Calculated properties

Q: What does r2SCAN meta-GGA give for AgZnGaF6 (space group P-31c)?
A: The rms displacement at 298 K (F, c) is 0.153 Å and the rms displacement at 298 K (F, perpendicular to c) is 0.133 Å.

Task: estimate the r2SCAN meta-GGA result for YAuSnS3 (space group Pnma).
Answer: rms displacement at 298 K (Sn, a) 0.120 Å, rms displacement at 298 K (Sn, b) 0.116 Å, rms displacement at 298 K (Sn, c) 0.123 Å, rms displacement at 298 K (S, a) 0.110 Å, rms displacement at 298 K (S, b) 0.105 Å and rms displacement at 298 K (S, c) 0.099 Å

Task: estimate the r2SCAN meta-GGA result for MgGeB2O6 (space group C2/c).
Answer: rms displacement at 298 K (Mg, a) 0.069 Å, rms displacement at 298 K (Mg, b) 0.062 Å, rms displacement at 298 K (Mg, c) 0.058 Å, rms displacement at 298 K (Ge, a) 0.062 Å, rms displacement at 298 K (Ge, b) 0.057 Å and rms displacement at 298 K (Ge, c) 0.054 Å

Q: What does r2SCAN+U give for Sr2NiSbO6 (space group I4/m)?
A: The rms displacement at 298 K (O, c) is 0.095 Å and the rms displacement at 298 K (O, perpendicular to c) is 0.085 Å.

Q: What does r2SCAN meta-GGA give for α-MgH2 (space group P42/mnm)?
A: The rms displacement at 298 K (Mg, c) is 0.083 Å, the rms displacement at 298 K (Mg, perpendicular to c) is 0.102 Å, the rms displacement at 298 K (H, c) is 0.140 Å and the rms displacement at 298 K (H, perpendicular to c) is 0.160 Å.

Q: What does r2SCAN+rVV10 give for CsY(SeO3)Cl2 (space group P21/c)?
A: The rms displacement at 298 K (Cs, a) is 0.147 Å, the rms displacement at 298 K (Cs, b) is 0.233 Å, the rms displacement at 298 K (Cs, c) is 0.171 Å, the rms displacement at 298 K (Y, a) is 0.085 Å, the rms displacement at 298 K (Y, b) is 0.085 Å and the rms displacement at 298 K (Y, c) is 0.146 Å.

Q: What does r2SCAN meta-GGA give for K2Zn2Be2Si3O11 (space group Imma)?
A: The rms displacement at 298 K (O, a) is 0.093 Å, the rms displacement at 298 K (O, b) is 0.099 Å and the rms displacement at 298 K (O, c) is 0.102 Å.

Task: estimate the r2SCAN+rVV10 result for ZnSnSbAs (space group Cc).
Answer: rms displacement at 298 K (Zn, a) 0.120 Å, rms displacement at 298 K (Zn, b) 0.121 Å, rms displacement at 298 K (Zn, c) 0.120 Å, rms displacement at 298 K (Sn, a) 0.105 Å, rms displacement at 298 K (Sn, b) 0.106 Å and rms displacement at 298 K (Sn, c) 0.104 Å

Task: estimate the r2SCAN meta-GGA result for Th2N2Se (space group P-3m1).
Answer: rms displacement at 298 K (Th, c) 0.059 Å, rms displacement at 298 K (Th, perpendicular to c) 0.061 Å, rms displacement at 298 K (N, c) 0.074 Å, rms displacement at 298 K (N, perpendicular to c) 0.078 Å, rms displacement at 298 K (Se, c) 0.072 Å and rms displacement at 298 K (Se, perpendicular to c) 0.081 Å

Task: estimate the r2SCAN meta-GGA result for CaAgF4 (space group I4/mcm).
Answer: rms displacement at 298 K (Ag, c) 0.077 Å, rms displacement at 298 K (Ag, perpendicular to c) 0.092 Å, rms displacement at 298 K (Ca, c) 0.087 Å, rms displacement at 298 K (Ca, perpendicular to c) 0.085 Å, rms displacement at 298 K (F, c) 0.112 Å and rms displacement at 298 K (F, perpendicular to c) 0.108 Å

Task: estimate the r2SCAN meta-GGA result for Li4NpO5 (space group I4/m).
Answer: rms displacement at 298 K (Li, c) 0.136 Å, rms displacement at 298 K (Li, perpendicular to c) 0.121 Å, rms displacement at 298 K (Np, c) 0.053 Å, rms displacement at 298 K (Np, perpendicular to c) 0.060 Å, rms displacement at 298 K (O, c) 0.094 Å and rms displacement at 298 K (O, perpendicular to c) 0.085 Å

Task: estimate the r2SCAN meta-GGA result for Cr5SnSe8 (space group Cm).
Answer: rms displacement at 298 K (Cr, a) 0.095 Å, rms displacement at 298 K (Cr, b) 0.088 Å, rms displacement at 298 K (Cr, c) 0.093 Å, rms displacement at 298 K (Sn, a) 0.187 Å, rms displacement at 298 K (Sn, b) 0.275 Å and rms displacement at 298 K (Sn, c) 0.252 Å

Task: estimate the r2SCAN meta-GGA result for Mg2GaSbN4 (space group Pmn21).
Answer: rms displacement at 298 K (Mg, a) 0.071 Å, rms displacement at 298 K (Mg, b) 0.069 Å, rms displacement at 298 K (Mg, c) 0.076 Å, rms displacement at 298 K (Ga, a) 0.062 Å, rms displacement at 298 K (Ga, b) 0.064 Å and rms displacement at 298 K (Ga, c) 0.064 Å

Q: What does r2SCAN meta-GGA give for stannite-type Cu2FeGeSe4?
A: The rms displacement at 298 K (Cu, c) is 0.130 Å, the rms displacement at 298 K (Cu, perpendicular to c) is 0.126 Å, the rms displacement at 298 K (Fe, c) is 0.115 Å, the rms displacement at 298 K (Fe, perpendicular to c) is 0.105 Å, the rms displacement at 298 K (Ge, c) is 0.096 Å and the rms displacement at 298 K (Ge, perpendicular to c) is 0.095 Å.

Q: What does r2SCAN+U give for GaCrSbO6 (space group P42nm)?
A: The rms displacement at 298 K (O, c) is 0.062 Å and the rms displacement at 298 K (O, perpendicular to c) is 0.072 Å.

Q: What does r2SCAN meta-GGA give for CsCu3O2 (space group P-3m1)?
A: The rms displacement at 298 K (Cs, c) is 0.148 Å, the rms displacement at 298 K (Cs, perpendicular to c) is 0.199 Å, the rms displacement at 298 K (Cu, c) is 0.156 Å, the rms displacement at 298 K (Cu, perpendicular to c) is 0.127 Å, the rms displacement at 298 K (O, c) is 0.153 Å and the rms displacement at 298 K (O, perpendicular to c) is 0.143 Å.